crystal  space group  case  theory  remark  result
OH/H-terminated Ge(100)-(2×1) (one of each per dimer, all OH on the same side of the dimer row)  -  O atom (in HO4Ru; bonded to Ru, and to Ge of the surface) of reacted RuO4 (turned into HO4Ru (with H from the slab, on Ge)), surface coverage 0.78 nm⁻²  r2SCAN on r2SCAN+rVV10 geometries  other products may be lower  Bader charge of O (ground state) -1.03 e; Bader charge of O (with the core hole, counting its charge) -0.68 e; adsorbate's gain of Bader electrons with the core hole (which overstates the charge transfer) 0.41
pristine aluminum (111) substrate  -  O atom (in C5O5W; bonded to C; one of 5 alike) of the adsorbed product of the step W(CO)6 → W(CO)5* + CO*, surface coverage 0.91 nm⁻²  r2SCAN on r2SCAN+rVV10 geometries  the product may have lower forms  Bader charge of O (ground state) -1.16 e; Bader charge of O (with the core hole, counting its charge) -0.74 e; adsorbate's gain of Bader electrons with the core hole (which overstates the charge transfer) 0.88; range of the initial-state O 1s shifts over the like atoms (highest less lowest) 0.12 eV
hydroxylated α-Al2O3(0001), with 15.3 bridging OH per nm²  -  O atom (in a molecule with no bond to the surface; bonded to C; one of 6 alike) of intact adsorbed dicobalt hexacarbonyl tert-butylacetylene, coverage 0.73 per nm²  r2SCAN on r2SCAN+rVV10 geometries  less sure, as electrons probably drifted into a level that the hole pulls down  Bader charge of O (with the core hole, counting its charge) -0.69 e; adsorbate's gain of Bader electrons with the core hole (which overstates the charge transfer) 0.06
hydroxylated monoclinic HfO2(-111), with 2.3 terminal OH and 2.3 bridging OH per nm²  -  O atom (in C6H14O3V; bonded to C and V, and to Hf of the surface; one of 2 alike) of the adsorbed product of the step O-H* + VO(OiPr)3 → O-VO(OiPr)2* + iPrOH, coverage 0.76 per nm²  r2SCAN on r2SCAN+rVV10 geometries  the product may have lower forms  Bader charge of O (ground state) -1.15 e; Bader charge of O (with the core hole, counting its charge) -0.72 e; adsorbate's gain of Bader electrons with the core hole (which overstates the charge transfer) 0.26; range of the initial-state O 1s shifts over the like atoms (highest less lowest) 0.13 eV
amorphous Al2O3 film with W(110) top and bottom electrodes and 6.2 × 10¹⁴ cm⁻² of extra oxygen  -  O atom (bonded to 3 Al at 1.77 to 1.94 Å; 1.5 Å from the defect's centre; 5.0 Å into the amorphous Al2O3 from the electrode's outer plane) at an O vacancy (3.8 Å into the amorphous Al2O3 from the electrode's outer plane) in a stack  DFT (r2SCAN)  one small model of the interface; the stack has a lower, rebuilt form; includes a wider rearrangement of the stack; a lower structure may be missing  Bader charge of O (ground state) -1.73 e
pristine copper (111) substrate  -  O atom (in C3NiO3; bonded to C; one of 3 alike) of the adsorbed product of the step Ni(CO)4 → Ni(CO)3* + CO*, surface coverage 1.14 nm⁻²  r2SCAN on r2SCAN+rVV10 geometries  the product may have lower forms  Bader charge of O (ground state) -1.14 e; Bader charge of O (with the core hole, counting its charge) -0.73 e; adsorbate's gain of Bader electrons with the core hole (which overstates the charge transfer) 0.84
AlN (10-10) face with all top aluminum sites singly occupied by OH and all top nitrogen sites singly occupied by hydrogen  -  surface O atom (bonded to H and Al, and to Al of the adsorbate; donating an H bond to O; level with the adsorbate-free surface's top heavy atom) beside intact adsorbed AlMe3, surface coverage 1.08 nm⁻²  r2SCAN on r2SCAN+rVV10 geometries  the surface is metastable, as it has a lower form  Bader charge of O (ground state) -1.58 e; Bader charge of O (with the core hole, counting its charge) -0.94 e
α-cristobalite SiO2(101) with 4.9 single silanols per nm²  -  surface O atom (bonded to Si, and to Sb of the adsorbate; 0.4 Å below the adsorbate-free surface's top heavy atom) beside the adsorbed product of the step O-SbBr2* + H2O → O-SbBr(OH)* + HBr (earlier: SbBr3 binds at O-H and loses Br as HBr), coverage 0.61 per nm²  r2SCAN on r2SCAN+rVV10 geometries  the product may have lower forms  Bader charge of O (ground state) -1.46 e
ZnO(10-10) (wurtzite, clean surface)  -  surface O atom (bonded to Zn, and to W of the adsorbate; 2.0 Å above the adsorbate-free surface's top heavy atom) beside the adsorbed product of the step WF5* → WF4* + F* (earlier: WF6 dissociates at its bond to F), surface coverage 0.75 nm⁻²  r2SCAN on r2SCAN+rVV10 geometries  the product may have lower forms  Bader charge of O (ground state) -0.98 e
added oxygen atom in amorphous TaB2  -  in one cell, at the most stable site, with nearby atoms B 1.48, Ta 2.08, Ta 2.14, Ta 2.19 Å away  DFT (r2SCAN)  a learned potential made the glass  Bader charge of O -1.48 e; rough partial volume of O 7.3 Å³; largest displacement of a host atom (one of B) 0.25 Å
pristine cobalt (0001) substrate  -  O atom (in Cl3OW; bonded to W, and to Co of the surface) of reacted WOCl4 (split into Cl3OW (on Co) and Cl (on Co)), surface coverage 1.19 nm⁻²  r2SCAN on r2SCAN+rVV10 geometries  other products may be lower  Bader charge of O (ground state) -0.91 e; Bader charge of O (with the core hole, counting its charge) -0.65 e; adsorbate's gain of Bader electrons with the core hole (which overstates the charge transfer) 0.89
A-La2O3  -  Si_La–Sr_La pair, charge state 0  DFT (r2SCAN)  -  Bader charge of O (one atom 1.2 Å from the defect's centre) -1.55 e; Bader charge of O (one atom 1.7 Å from the defect's centre) -1.57 e; Bader charge of O (mean over 2 atoms 2.9 Å from the defect's centre) -1.56 e; Bader charge of O (mean over 2 atoms 3.0 Å from the defect's centre) -1.38 e; Bader charge of La (mean over 2 atoms 3.3 Å from the defect's centre) 2.09 e; Bader charge of O (mean over 2 atoms 3.3 Å from the defect's centre) -1.44 e
hydroxylated anatase TiO2(001), with 4.7 terminal OH per nm²  -  O atom (in CH3O; bonded to C, and to Ti of the surface; accepting an H bond from O) of the adsorbed product of the step OH* + MeOH → OMe* + H2O, coverage 0.78 per nm²  r2SCAN on r2SCAN+rVV10 geometries  the real surface's full reconstruction is left out; the product may have lower forms  Bader charge of O (ground state) -1.13 e; Bader charge of O (with the core hole, counting its charge) -0.69 e; adsorbate's gain of Bader electrons with the core hole (which overstates the charge transfer) 0.38
adsorbate-free β-Si3N4(10-10)  -  O atom (bonded to 2 H, and to Si of the surface) of intact adsorbed H2O, surface coverage 0.76 nm⁻²  r2SCAN on r2SCAN+rVV10 geometries  less sure, as electrons probably drifted into a level that the hole pulls down  Bader charge of O (with the core hole, counting its charge) -1.03 e; adsorbate's gain of Bader electrons with the core hole (which overstates the charge transfer) 0.19
HfSiO4  I41/amd  vacancy of O next to interstitial H, charge +1  DFT (r2SCAN)  the H fills the vacancy  Bader charge of O (mean over 2 atoms 2.8 Å from the defect's centre) -1.48 e; Bader charge of O (mean over 2 atoms 3.1 Å from the defect's centre) -1.48 e; Bader charge of Si (one atom 3.2 Å from the defect's centre) 3.19 e; Bader charge of O (one atom 3.3 Å from the defect's centre) -1.48 e; Bader charge of Si (one atom 4.0 Å from the defect's centre) 3.18 e; Bader charge of O (one atom 4.2 Å from the defect's centre) -1.45 e
beta-Ga2O3  C2/m  C_O–Li_i pair, +1 charge state, on the oxygen site with 3 gallium neighbors between 1.84 and 1.94 Å  DFT (r2SCAN)  -  Bader charge of O (one atom 4.5 Å from the defect's centre) -1.30 e